Calculated properties

DFT-PBEsol gives Li3AgH4Se4 in P2, #3 a ΔH_f of -0.48 eV/atom.